According to r2SCAN+rVV10, monoclinic Sr$_{2}$Sb$_{2}$O$_{2}$Te$_{3}$ (C2/m, monoclinic) has an energy offset between the first and second valence bands of 1.39 eV.